RPBE on r2SCAN+rVV10 geometries predicts that a wurtzite-phase Al0.67Sc0.33N(0001) layer between two molybdenum (110) contacts held at the same potential (8 cation planes thick, ordered alloy with zigzag chains of the rarer cation, bcc Mo strained to fit the film, abrupt single-domain model, with Ta in place of the metal of the electrode's first plane at its top interface, polarized toward the top interface) (remark: the same calculation in HSE06 missed its lab check) has a φBn at the interface where P points from the electrode into the film of 0.92 eV, an n-type Schottky barrier with polarisation pointing towards the interface of 1.30 eV, a Schottky barrier for holes ΦBp (P away from the contact) of 2.09 eV and a φBp at the interface where P points from the film into the electrode of 1.71 eV. HSE06 ΔSCF on r2SCAN+rVV10 geometries predicts that a surface O atom (bonded to 2 H and Ti; donating an H bond to O; 0.4 Å above the adsorbate-free surface's top heavy atom) beside reacted MeSO3H (split into CH3O3S (on Ti) and H (on O)) on hydroxylated anatase TiO2(001), with 4.7 terminal OH per nm² (coverage 0.78 per nm²) (remark: its lab check passed, but had no case like this; the real surface's full reconstruction is left out; other products may be lower) has an EB(O 1s) (adsorbate-free surface E_vac = 0, calibrated to one experimental line) of 539.36 eV and an O 1s CLS relative to the substrate component of 3.61 eV. BEEF-vdW on rev-vdW-DF2 geometries predicts that an ordered monolayer of the phosphonic acid C6H7O3P (R-PO(OH)2 → RPO3H* + ½ H2, R = phenyl) on bare Rh(111) (4.02 molecules per nm², 2 per cell) (remark: not checked against measurements) has a ΔE_rxn per molecule (vs uncoated surface + gas, negative if favourable) of -1.33 eV and a surface work function prior to functionalisation of 5.36 eV. harmonic transition-state theory on rev-vdW-DF2 gives the reaction Al(CH3CH(CH2)CH3)2(hfac)* → Al(CH3CH(CH2)CH3)(hfac)* + CH3CH(CH2)CH3* on Al/Cu-terminated η2-CuAl(001) (axes b < c < a) (hfac: hexafluoroacetylacetonate) (remark: this method missed its lab check on barriers; an earlier saddle may be higher) a base-10 logarithm of the forward reaction rate constant in s⁻¹ at 200 °C of 11.2, a base-10 logarithm of the forward reaction rate constant in s⁻¹ at 300 °C of 11.5, a base-10 logarithm of the forward reaction rate constant in s⁻¹ at 400 °C of 11.6, a common logarithm of the rate constant of the back reaction in s⁻¹ per site, at 300 °C and unit coverages of 3.7 and a reactive sticking coefficient at 300 °C (log10) of 0.0. HSE06 gives Ti on Al's site next to Zr on Al's site in wurtzite AlN (space group P63mc) (charge -1, spin 1/2, about Cs symmetry, nucleus: Al with 4 N at 1.87 to 1.88 Å, 2.83 Å from the atom with the most spin, mean of 2 alike) (remark: the ground state is unsure; the isotropic part lacks core polarization) an aluminum-27 A-tensor principal value closest to zero of 7.70 MHz, an intermediate-magnitude principal value of the ²⁷Al hyperfine tensor of 7.91 MHz and a largest-magnitude principal value of the ²⁷Al hyperfine tensor of 11.7 MHz. TASK predicts that O vacancy with added H near the amorphous HfO2/amorphous Al2O3 interface (0.1 Å into the a-Al2O3 from interface 1) (remark: one site in one model; a metastable level in HSE06; the passivant doesn't stay bonded at the defect; its depth differs with its charge; the same calculation in HSE06 missed its lab check) has a thermodynamic charge-state transition energy (+3/+2) measured from the valence band top of amorphous HfO2 of 4.31 eV. PBE0-D3(BJ)/SMD//B3LYP-D4 predicts that aqueous H2SO5 oxidation of the Si-C bond in a Si(OSiH3)2(OH)-CH3 cluster representing low-k SiCOH (3 additional explicit water molecules, 1 M preassociated etchant, stepwise oxidation) (remark: this method missed its lab check; B3LYP-D4 and ωB97M-V disagree, so the saddle may be misplaced) has a ΔG‡ at 25 °C (maximum rise in G from the reactants or any prior minimum) of 147.7 kJ mol⁻¹ and a log₁₀(k_TST/s⁻¹) per bond (25 °C, [preassociated etchant] = 1 M) of -13.1. r²SCAN predicts that interstitial V in W2N (space group I41/amd) (remark: not checked against measurements; the host's order may not be its lowest; the ideal crystal is unstable in this method) has a heat of solution of V from bulk vanadium of 6.15 eV. r2SCAN ΔSCF on r2SCAN+rVV10 geometries gives a surface Zn atom (bonded to 3 O, and to O of the adsorbate; level with the adsorbate-free surface's top heavy atom) beside the adsorbed product of the step MeOH → OMe* + H* (MeOH dissociates at a bond to H) on clean (10-10) surface of wurtzite ZnO (adsorbed at an areal density of 0.75/nm²) (remark: its calibration, in a metal, may not carry over; the product may have lower forms) an EB(Zn 2p3/2) (adsorbate-free surface E_vac = 0, calibrated to one experimental line) of 1026.70 eV. HSE06 predicts that oxygen-site tellurium in bixbyite In2O3 (spin state with total moment 0 μB for defect charge +4 and 1 μB for defect charge +3) (remark: it has rearranged away from the named sites; one charge is never the lowest (negative U); the host also self-traps holes; such barriers missed their lab check, and real ones can be far lower) has a ΔEb for hole capture, q = +3 (classical, from potential energy curves along the configuration coordinate) of 0.18 eV. HSE06 gives zinc-site titanium in cubic SZn (charge-state-specific ground-state geometry) (remark: not checked against measurements) a one third of the trace of the isotropic elastic dipole tensor, Tr(P)/3, in the 0 charge state (positive if the defect expands the lattice) of 3.5 eV. rev-vdW-DF2 gives inward diffusion of F at the Si/Ti-terminated C54-TiSi2(131) surface (axes a < b < c, the most weakly bound atom of an adsorbed layer of 5.4 F atoms/nm² (4 per cell), with the others left on the surface, from its most stable site on the surface to that up to 2.15 Å deep) (remark: not checked against measurements; the saddle leads to a state with a displaced host atom) an overall activation energy (no ZPE) of 2.49 eV, a ΔZPE‡ of -0.01 eV and an attempt frequency at 300 °C of 2.9e+12 s⁻¹.